Calculated properties

BaRaPb2F8 (P4/mmm)
functional: SCAN
remark: doubtful: it includes the strain energy of another functional's geometry
energy relative to the composition-weighted average of BaRa3F8 and BaPb3F8 in their Pm-3m forms: 12.59 meV per atom